Computed values

pristine TiN(100), bis(acetylacetonato)dicarbonylruthenium adsorbed on a full inhibitor layer of butanethiol (bound by BuSH → C4H9S* + ½ H2; 5.6 per nm²), less one molecule per cell,, 1.78 nm² cell by optB88-vdW//r2SCAN+rVV10 (remark: not checked against measurements; its electronic state is in doubt; the reference layer relaxed to a lower form) => non-dissociative adsorption energy (negative if bound) -0.80 eV
clean W(110), (cyclopentadienyl)tris(dimethylamido)hafnium adsorbed on a full inhibitor layer of (dimethylamino)dimethyl(octyl)silane (bound by SiMe2(nOct)(NMe2) → SiC11H26N* + CH3*; 1.3 per nm²), less one molecule per cell,, 1.48 nm² cell by r2SCAN+rVV10 (remark: not checked against measurements; the inhibitors move aside, over an unknown barrier) => non-dissociative adsorption energy (negative if bound) -2.13 eV
native oxide of molybdenum, modeled as amorphous MoO3 with 4.1 OH per nm², MoO2Cl2 adsorbed on a full inhibitor layer of ethanol (bound by EtOH + OH* → C2H5O* + H2O; 3.4 per nm²), 1.46 nm² cell by HSE06-D3(BJ)//r2SCAN+rVV10 (remark: not checked against measurements; one patch of a glass that a learned potential made) => non-dissociative adsorption energy (negative if bound) -0.84 eV
hydroxylated monoclinic ZrO2(-111), with 4.5 bridging OH per nm², (2,4-dimethylpentadienyl)(ethylcyclopentadienyl)ruthenium adsorbed, 1.33 nm² cell by ωB97M-V//r2SCAN+rVV10 (remark: not checked against measurements) => non-dissociative adsorption energy (negative if bound) -1.15 eV
SiO2 (amorphous, dried, strained exposed Si, 1.4 free OH/nm²), bis(ethylbenzene)molybdenum adsorbed, 1.45 nm² cell by r2SCAN+rVV10 (remark: not checked against measurements; one patch of a glass that a learned potential made; the slab has a lower form) => non-dissociative adsorption energy (negative if bound) -1.09 eV
a-Si3N4 slab terminated by NH2 (4.3 nm⁻²) and NH (4.3 nm⁻²), bis(ethylcyclopentadienyl)ruthenium adsorbed on a full inhibitor layer of phenol (bound by phenol → C6H5O* + H*; 1.7 per nm²), 1.16 nm² cell by HSE06-D3(BJ)//r2SCAN+rVV10 (remark: not checked against measurements; one patch of a glass that a learned potential made; the slab has a lower form) => non-dissociative adsorption energy (negative if bound) -1.20 eV
Si(100)-(2×1), with one H on each dimer atom, carrying the product of Ru(dmbd)(CO)3 → Ru(dmbd)(CO)2* + CO, H2 adsorbed, 1.18 nm² cell by ωB97M-V//r2SCAN+rVV10 (remark: not checked against measurements) => non-dissociative adsorption energy (negative if bound) -0.11 eV
Si0.5Ge0.5(100)-(2×1), with one H on each dimer atom, SiH3Cl adsorbed, 1.22 nm² cell by rev-vdW-DF2//r2SCAN+rVV10 (remark: not checked against measurements; one random arrangement of the alloy) => non-dissociative adsorption energy (negative if bound) -0.26 eV
OH-covered m-HfO2(-111) (terminal hydroxyls: 2.3 nm⁻², bridging hydroxyls: 2.3 nm⁻²), HfCl4 adsorbed on a full inhibitor layer of butanethiol (bound by BuSH + OH* → C4H9S* + H2O; 3.8 per nm²), 1.31 nm² cell by HSE06-D3(BJ)//r2SCAN+rVV10 (remark: not checked against measurements; it binds more strongly between the inhibitors) => non-dissociative adsorption energy (negative if bound) -1.33 eV
clean (001) surface of C54-TiSi2, H2 adsorbed on a full inhibitor layer of 3-hexyne (bound by hexyne → C6H9* + H*; 2.6 per nm²), 1.57 nm² cell by r2SCAN+rVV10 (remark: this method missed its lab check on layers' densities and losses; the slab has a lower form) => non-dissociative adsorption energy (negative if bound) -0.12 eV
amorphous WO3 with 4.1 OH/nm² (model of the native oxide on W), tetrakis(dimethylamido)hafnium adsorbed on a full inhibitor layer of 3-hexyne (bound by hexyne + H* → C6H11*; 2.7 per nm²), less one molecule per cell,, 1.46 nm² cell by rev-vdW-DF2//r2SCAN+rVV10 (remark: not checked against measurements; one patch of a glass that a learned potential made) => non-dissociative adsorption energy (negative if bound) -0.85 eV
NiSi(010) (bare, space group Pnma, shortest axis b), MoO2Cl2 adsorbed on a full inhibitor layer of butanethiol (bound by BuSH → C4H9S* + H*; 4.4 per nm²), 1.13 nm² cell by optB88-vdW//r2SCAN+rVV10 (remark: not checked against measurements; the slab has a lower form) => non-dissociative adsorption energy (negative if bound) -0.99 eV
bare Ru(10-10), tetrakis(dimethylamido)hafnium adsorbed on a full inhibitor layer of (dimethylamino)trimethylsilane (bound by SiMe3(NMe2) → SiC5H14N* + ½ H2; 2.2 per nm²), 0.92 nm² cell by r2SCAN+rVV10 (remark: not checked against measurements; crowded by its periodic images; its electronic state is in doubt; r2SCAN+rVV10's magnetism here may be an artefact; the inhibitors move aside, over an unknown barrier) => non-dissociative adsorption energy (negative if bound) -1.12 eV
GaN(0001), with OH on three in four of the top Ga atoms and H2O on the rest, MoF6 adsorbed, 1.05 nm² cell by ωB97M-V//r2SCAN+rVV10 (remark: not checked against measurements; includes a surface proton's move; the polar slab has an unscreened field; the slab has a lower form) => non-dissociative adsorption energy (negative if bound) -1.58 eV
clean Cu(111), (1-ethyl-1,4-cyclohexadiene)(ethylbenzene)ruthenium adsorbed on a full inhibitor layer of acetic acid (bound by AcOH → C2H3O2* + ½ H2; 6.7 per nm²), less one molecule per cell,, 1.48 nm² cell by r2SCAN+rVV10 (remark: not checked against measurements) => non-dissociative adsorption energy (negative if bound) -0.75 eV
hydroxylated rutile SnO2(110), with 4.7 terminal OH and 4.7 bridging OH per nm², bis(ethylcyclopentadienyl)ruthenium adsorbed on a full inhibitor layer of (dimethylamino)trimethylsilane (bound by SiMe3(NMe2) + H* → SiC3H9* + C2H7N; 2.3 per nm²), less one molecule per cell,, 1.29 nm² cell by r2SCAN+rVV10 (remark: not checked against measurements; sensitive to the slab's thickness) => non-dissociative adsorption energy (negative if bound) -0.99 eV